Task: estimate the HSE06 result for an N vacancy near the interface of Al2O3 on GaN(0001) (4.1 Å into the GaN from interface 1, the Ga face, (0001), of GaN against Al2O3, at a site bonded to 4 Ga) (remark: one site in one model; this method missed its lab check).
Answer: isotropic Ga-69 hyperfine coupling constant of the atom with the largest spin density, charge state 0 1075.5 MHz

Task: estimate the HSE06 result for an N vacancy near the interface of SiO2 on GaN(1-100) (4.4 Å into the GaN from interface 2, at a site bonded to 4 Ga) (remark: one site in one model; this method missed its lab check).
Answer: isotropic Ga-69 hyperfine coupling constant of the atom with the largest spin density, charge state 0 937.6 MHz

Task: estimate the HSE06 result for a Ga dangling bond (backed by three N) near the interface of SiO2 on the polar faces of Al0.25Ga0.75N (0.6 Å into the Al0.25Ga0.75N from interface 1, the metal face, (0001), of Al0.25Ga0.75N against SiO2) (remark: one site in one model; this method missed its lab check).
Answer: isotropic Ga-69 hyperfine coupling constant of the atom with the largest spin density, charge state 0 3425.0 MHz

Q: What does HSE06 give for a-HfO2/a-InGa3Zn2O8 interface with a nearby oxygen vacancy (mixed Ga/Hf/Zn coordination (1/1/1), 0.7 Å inside a-InGa3Zn2O8 from interface 1) (remark: one site in one model; this method missed its lab check)?
A: The isotropic Ga-69 hyperfine coupling constant of the atom with the largest spin density, charge state +1 is 1307.7 MHz.

Q: What does HSE06 give for oxygen vacancy near the a-SiO2/a-InGaZnO4 interface (model 2) (mixed Ga/In/Zn coordination (1/1/1), 4.4 Å inside a-InGaZnO4 from interface 2) (remark: one site in one model; this method missed its lab check)?
A: The isotropic Ga-69 hyperfine coupling constant of the atom with the largest spin density, charge state +1 is 1871.4 MHz.

Q: What does HSE06 give for an O vacancy with added H near the interface of amorphous Al2O3 on amorphous InGa3Zn2O8 (0.3 Å into the amorphous InGa3Zn2O8 from interface 1) (remark: one site in one model; the passivant doesn't stay bonded at the defect; its depth differs with its charge; this method missed its lab check)?
A: The isotropic Ga-69 hyperfine coupling constant of the atom with the largest spin density, charge state +2 is 886.2 MHz.

Q: What does HSE06 give for an N vacancy near the heterointerface of Al0.25Ga0.75N grown pseudomorphically on GaN(0001) (interface 1: Ga-polar GaN(0001) in contact with Al0.25Ga0.75N, site 6.0 Å into Al0.25Ga0.75N with 1 Al and 3 Ga neighbours) (remark: one site in one model; this method missed its lab check)?
A: The isotropic Ga-69 hyperfine coupling constant of the atom with the largest spin density, charge state +2 is 85.5 MHz.

Task: estimate the HSE06 result for an N vacancy near the Si3N4/polar-GaN interfaces (6.0 Å inside GaN from its N-polar (000-1) interface with Si3N4 (interface 2), bonded to 4 Ga) (remark: one site in one model; this method missed its lab check).
Answer: isotropic Ga-69 hyperfine coupling constant of the atom with the largest spin density, charge state +2 21.9 MHz

Q: What does HSE06 give for vacant N site near the boundary between Al2O3 and Al0.25Ga0.75N(0001) (z = 1.5 Å into the Al0.25Ga0.75N from interface 1, Al0.25Ga0.75N Ga face (0001) against Al2O3, coordinated by 1 Al and 3 Ga) (remark: one site in one model; the defect moves or rebonds away from this site; this method missed its lab check)?
A: The isotropic Ga-69 hyperfine coupling constant of the atom with the largest spin density, charge state +2 is 1955.0 MHz.

Q: What does HSE06 give for a-HfO2/a-InGaZnO4 interface with a nearby oxygen vacancy (mixed Ga/Hf/Zn coordination (1/2/1), 0.8 Å inside a-HfO2 from interface 1) (remark: one site in one model; this method missed its lab check)?
A: The isotropic Ga-69 hyperfine coupling constant of the atom with the largest spin density, charge state +1 is 3604.2 MHz.

Task: estimate the HSE06 result for a-HfO2/a-InGaZn4O7 interface with a nearby oxygen vacancy (mixed Ga/Zn coordination (1 Ga, 2 Zn), 4.0 Å inside a-InGaZn4O7 from interface 2) (remark: one site in one model; this method missed its lab check).
Answer: isotropic Ga-69 hyperfine coupling constant of the atom with the largest spin density, charge state +1 3370.4 MHz